First-principles data

Formula; Symmetry; Case; Functional; Remark; Result
gas-phase conversion of NbClF4 to NbCl2F3 via protonolysis by HCl with release of HF; -; -; PBE0-D3(BJ)//ωB97X-D3(BJ); the same calculation in ωB97M-V missed its lab check on transition metals' reaction enthalpies; heat of reaction ΔH at 298 K 23.6 kJ/mol
amorphous SiO2 bearing 2.1 trimethylsiloxy groups and 2.1 OH groups per nm²; -; etch step (*O)3Si(OH) + HF(g) + H2O(g) → (*O)2SiF(OH) + *OH + H2O(g) (HF breaking the Si-O back bond, with H2O as the proton's relay), Si site, reactant r(Si-O) = 1.60, 1.61, 1.62, 1.65 Å, rupture of the 1.61 Å bond, A_cell = 1.45 nm²; r2SCAN+rVV10; "this method missed its lab check on barriers; a higher saddle may lie on the way; a lower path may exist; one patch of a glass that a learned potential made; one site of one small amorphous model; the product is barely a minimum"; ΔE‡_rev (adsorbed products → TS) 0.03 eV
Au diffusion along the Σ11 (113)[1-10] symmetric tilt grain boundary in fcc Ir; -; -; r2SCAN; this method missed its lab check; "relative energy of substitutional Au, referenced to the most stable Au state there 0.00 eV; energy of the Au–vacancy complex on Ir sites above the most stable Au configuration there 1.02 eV"
bixbyite In2O3; Ia-3; Zr on In's site next to interstitial F, charge +1, spin 1/2, on the In site with 6 O at a mean 2.19 Å, about C1 symmetry, nucleus: In with 6 O at 2.09 to 2.23 Å, 2.13 Å from the atom with the most spin; r2SCAN on HSE06 geometries; "a lower, rearranged state exists; the isotropic part lacks core polarization"; "isotropic part of the ¹¹⁵In hyperfine interaction -98.1 MHz; anisotropic ¹¹⁵In hyperfine interaction constant b (A∥ = a + 2b) -2.47 MHz"
amorphous In-Ga-Zn-O (In:Ga:Zn = 3:2:1); -; mean spectrum of 8 random O atoms, quenched structure 7, no defects, broadening of 1 eV, energy axis shifted so the ZnO peak matches experiment; r2SCAN with half a core hole; "not checked against measurements; a learned potential made the glass"; "maximum cross-section σ_max of the 1st of 2 O K-edge absorption peaks 0.92 Mb; O K-edge XANES peak height (absolute cross section, 2nd of 2 peaks) 0.88 Mb"
wurtzite CdSe; -; Bi at the Se position (Bi(Se)); r2SCAN+rVV10 with HSE06 band edges; "such peaks were too low in GaN; this method missed its lab check on levels"; PL peak position for radiative hole capture by the -1 charge state 0.81 eV
H-terminated Ge(100)-(2×1) (one H per dimer atom); -; etch step (*Ge)2(*GeH)Ge• + CH3F(g) → (*Ge)2(*GeH)GeF + CH3(g) (the dangling bond taking F from CH3F), in-plane cell area of 1.28 nm²; r2SCAN+rVV10; -; "μ⊥(TS) − μ⊥(initial surface) per cell, positive toward the vacuum 0.22 e Å; Hirshfeld (stockholder) charge of the reacting germanium atom in the activated complex 0.11 e; Hirshfeld (stockholder) charge of the reacting carbon atom in the activated complex -0.03 e; Hirshfeld (stockholder) charge of the reacting fluorine atom in the activated complex -0.17 e; change in outward dipole moment per cell after the reaction step and removal of any gaseous product, relative to the surface before the step -0.20 e Å"
amorphous SiO2 on amorphous InGaZnO4; -; "O atom (bonded to 1 Ga at 1.97 Å and 2 In at 2.10 to 2.11 Å; 2.4 Å from the defect's centre; 1.4 Å into the amorphous InGaZnO4 from the interface) at an O vacancy (charge +2; 2.2 Å into the amorphous InGaZnO4 from the interface) in a stack"; PBEsol ΔSCF on HSE06 geometries; "atoms' shifts narrowly missed their lab check; one small model of the interface; includes a wider rearrangement of the stack; an unsure alignment; the defect has rebonded away from its first site"; "O 1s binding energy shift with respect to the same atom without the defect 0.43 eV; O 1s core-level shift in the initial-state approximation, with respect to the same atom in the absence of the defect 0.63 eV; final-state component of the O 1s CLS vs. the same atom in the defect-free cell -0.20 eV"
m-HfO2; -; Lu at the Hf position complexed with an O vacancy (Lu(Hf)–V(O)), on O bonded to 3 Hf at 2.08 Å on average, magnetization 0 μB per cell at charge +1 and 1 μB per cell at charge 0, not the lowest-energy form at charge 0; DD-r2SCAN; such values missed their lab check; "Franck–Condon relaxation energy in charge state +1 after a vertical transition from charge state 0 1.35 eV; HR factor, q = +1, starting at the q = 0 geometry 45; effective vibrational energy ħΩ of the charge +1 state along the +1/0 configuration coordinate 26 meV; Franck–Condon relaxation energy in charge state 0 after a vertical transition from charge state +1 1.37 eV; HR factor, q = 0, starting at the q = +1 geometry 44; effective vibrational energy ħΩ of the charge 0 state along the +1/0 configuration coordinate 27 meV"
the gas-phase oxidative addition NbCp(CO)3 + CH3CH2I → Nb(C2H5)CpI(CO)3; -; -; transition-state theory with Eckart tunneling on PW6B95-D3(BJ)//ωB97X-D3(BJ); "the same calculation in ωB97M-V missed its lab check on rates; may be far slower at low pressure; backside and radical paths weren't searched"; "log10(k∞/cm³ molecule⁻¹ s⁻¹) at 100 °C -16.5; log10(k∞/cm³ molecule⁻¹ s⁻¹) at 200 °C -16.3; log10(k∞/cm³ molecule⁻¹ s⁻¹) at 300 °C -16.2; log10(k∞/cm³ molecule⁻¹ s⁻¹) at 400 °C -16.0"
In-Zn-O in the amorphous phase (In:Zn at. ratio 1:1); -; Zn atom (bonded to 4 O at 1.93 to 2.08 Å), melt-quench model no. 7, without defects; LAK on r2SCAN geometries; "such values missed their lab check; a learned potential made the glass"; ⁶⁷Zn quadrupole coupling constant (C_Q) 21.9 MHz
cubic Sc2O3; Ia-3; Mg on Sc's site next to N on O's site, charge 0, on the Sc site with 6 O at 2.08 to 2.16 Å; r2SCAN; such values missed their lab check, which had only other elements; "initial-state ΔBE(Sc 2p) vs. defect-free crystal (single atom at r = 2.3 Å from defect center) -0.80 eV; initial-state ΔBE(Sc 2p) vs. defect-free crystal (single atom at r = 2.4 Å from defect center) -0.18 eV; initial-state ΔBE(Sc 2p) vs. defect-free crystal (single atom at r = 2.5 Å from defect center) -0.17 eV; initial-state ΔBE(Sc 2p) vs. defect-free crystal (single atom at r = 3.6 Å from defect center) -0.07 eV; initial-state ΔBE(Sc 2p) vs. defect-free crystal (single atom at r = 4.5 Å from defect center) -0.16 eV; initial-state ΔBE(Sc 2p) vs. defect-free crystal (single atom at r = 5.6 Å from defect center) -0.18 eV"
GaN(10-10), with one F on each top Ga and one H on each top N; -; "O atom (in Cl2MoO2; bonded to Mo) of reacted MoO2Cl2 (turned into Cl2FMoO2 (with F from the slab, on F and Ga)), surface concentration Γ = 1.01 nm⁻²"; r2SCAN+rVV10; other products may be lower; "interatomic distance between bonded O and Mo atoms 1.65 Å; height above the topmost non-hydrogen atom of the adsorbate-free surface 2.8 Å"
Mo3Si; Pm-3n; freestanding [110]-oriented nanowire, 0.43 nm in diameter,, wire stoichiometry Mo5Si2, 7 atoms in the 1D unit cell; PBEsol on rescaled r2SCAN geometries; "this method missed its lab check on elements' work functions; counted from a Fermi level inside its gap"; work function Φ 3.83 eV
hydroxylated monoclinic ZrO2(-111) slab carrying 2.3 terminal OH groups, 2.3 bridging OH groups and 2.3 H2O molecules per square nanometer of surface; -; "N atom (in C9H24HfN3; bonded to 2 C and Hf, and to Zr of the surface) of the adsorbed product of the step O-H* + Hf(NEtMe)4 → O-Hf(NEtMe)3* + HNEtMe, surface concentration Γ = 0.75 nm⁻²"; r2SCAN+rVV10; the product may have lower forms; "N-C bond length (min) 1.47 Å; longest N–C bond length 1.49 Å; interatomic distance between bonded N and Hf atoms 2.27 Å; distance from adsorbate N to the bonded surface Zr atom 2.45 Å; height above the topmost non-hydrogen atom of the adsorbate-free surface 0.5 Å"
amorphous In-Ga-Zn-O (In:Ga:Zn = 1:1:2); -; "Zn atom (bonded to 4 O; 3.63 Å from the defect) at an O vacancy (charge +2; the missing O was bonded to 2 In, 1 Ga and 1 Zn; nearest metals In at 2.3 Å, Zn at 2.5 Å, Ga at 2.8 Å, In at 2.8 Å and Ga at 3.0 Å)"; r2SCAN; "not checked against measurements; a learned potential made the glass; without the cell's charged background, about 0.2 eV higher per unit of positive charge; with the core hole its sign may differ"; "ΔEB(Zn 1s, initial state) with respect to the pristine-film Zn average 0.70 eV; initial-state contribution to the Zn 1s binding energy shift, referenced to the same atom with no defect present 0.21 eV"